{"formula": "orthorhombic ordered Ba0.5Sr0.5HfO3", "sg": "Amm2, #38", "xc": "DFT-PBE", "ΔHf [eV per atom]": -3.31}
{"formula": "tetragonal Cd2 Hg1 Se1 Te2", "sg": "I-4m2, #119", "xc": "revPBE+D3(BJ)", "ΔHf [eV per atom]": -0.35}
{"formula": "cubic Al3 Te4", "sg": "Fd-3m, #227", "xc": "DFT-r2SCAN", "ΔHf [eV per atom]": -0.39}
{"formula": "trigonal C4 Mo1 Si3", "sg": "P3m1, #156", "xc": "MACE-MPA-0 (machine-learned potential)", "ΔHf [eV per atom]": -0.05}
{"formula": "hexagonal Au1 Co4 In3", "sg": "P-6m2, #187", "xc": "DFT (LDA)", "remark": "doubtful: it includes the strain energy of another functional's geometry", "ΔHf [eV per atom]": 0.44}
{"formula": "trigonal Hf2 O6 Ti1", "sg": "P-3m1, #164", "xc": "DFT-PBE", "remark": "doubtful: it includes the strain energy of another functional's geometry", "ΔHf [eV per atom]": -3.25}
{"formula": "rhombohedral Pb3 Te4 Zn1", "sg": "R-3m, #166", "xc": "MACE-MPA-0 (machine-learned potential)", "ΔHf [eV per atom]": -0.35}
{"formula": "InCu7O4", "sg": "C2/m", "xc": "optB86b-vdW", "remark": "doubtful: it includes the strain energy of another functional's geometry", "ΔHf [eV per atom]": -0.50}